DFT results

Task: estimate the r²SCAN with HSE06 band edges result for a gallium antisite on the magnesium site in inverse spinel magnesium gallate (space group Imma, #74) (in the growth that favours it most).
Answer: defect formation enthalpy with the Fermi energy at midgap -1.48 eV

Task: estimate the DFT-r2SCAN result for the hexagonal Na2MgSn(10-10) surface (space group P63/mmc, #194) (top layer a half-occupied layer of Mg, then Na2Sn).
Answer: surface energy σ 0.50 J/m^2

Q: What does DFT-r2SCAN give for the (001) surface of La2BiCuS5 (space group Pnma) (ending in Cu over S)?
A: The surface energy σ is 0.68 J/m^2.

Task: estimate the r²SCAN with HSE06 band edges result for a promethium-on-tin substitution in monoclinic TiSn9O20 (space group C2/m, #12) (site 4i at 0.2 0 0.2) (remark: further charges may be stable).
Answer: non-4f unpaired-electron count for net charge 0 1 and non-4f unpaired-electron count for net charge -1 0.00

Q: What does DFT-HSE06 give for a complex of a fluorine-on-oxygen substitution and a nitrogen-on-oxygen substitution in hafnon (hafnium silicate)?
A: The E_bind (positive if bound) for (F_{O}–N_{O})⁺³ from F_{O}⁺¹ + N_{O}⁺² is -0.51 eV, the E_bind (positive if bound) for (F_{O}–N_{O})⁺² from F_{O}⁺¹ + N_{O}⁺¹ is -0.13 eV, the E_bind (positive if bound) for (F_{O}–N_{O})⁺¹ from F_{O}⁺¹ + N_{O}⁰ is 0.23 eV and the E_bind (positive if bound) for (F_{O}–N_{O})⁰ from F_{O}⁺¹ + N_{O}⁻¹ is 0.70 eV.

Q: What does DFT-r2SCAN give for a random solid solution of (Cu0.875P0.125)2O (space group Pn-3m, #224) (remark: The cell didn't keep the structure that is given, since its atoms moved up to 1.4 Å from their sites, so its values are those of a distorted form)?
A: The E_form is -0.45 eV per atom.

Q: What does r²SCAN with HSE06 band edges give for a zirconium antisite on the silicon site in wadeite (K2ZrSi3O9) (in the growth that favours it most) (remark: further charges may be stable)?
A: The defect formation energy of the 0 charge state for EF at the valence band edge is 2.09 eV and the defect formation energy of the -4 charge state for EF at the valence band edge is 27.77 eV.

Task: estimate the DFT-HSE06 result for Zr on Nd's site in Ba2NdSbO6 (space group R-3) (remark: 4f levels left out).
Answer: transition level (+1/-1) above Ev 4.34 eV, transition level (+1/-1) below Ec 1.39 eV, transition level (-1/-3) above Ev 4.37 eV and transition level (-1/-3) below Ec 1.36 eV

Task: estimate the DFT-r2SCAN result for the (001) facet of monoclinic NaCuF3 (sodium copper trifluoride) (space group P21/c, #14) (top layer Na, then F).
Answer: Δz of surface Na (positive away from the slab center) -0.21 angstrom

Q: What does RPA+ on HSE06's orbitals give for Ag migration by the interstitial mechanism in ZnSe (zinc-blende, charge +1) (remark: this method missed its lab check)?
A: The ΔEm for three-dimensional migration is 0.32 eV.

Q: What does r²SCAN with HSE06 band edges give for a fluorine-on-oxygen substitution in hexagonal CuAuGa2O4 (space group P-6m2, #187) (site 2h at 1/3 2/3 0.32, in the growth that favours it most) (remark: further charges may be stable)?
A: The defect formation energy of the +1 charge state for EF at the valence band edge is 0.87 eV and the defect formation energy of the 0 charge state for EF at the valence band edge is 2.31 eV.

Q: What does r²SCAN with HSE06 band edges give for Li2CaGeO4 (space group I-42m)?
A: The p-type doping limit above the VBM is 0.85 eV and the EC − EF at the n-type dopability limit is 1.29 eV.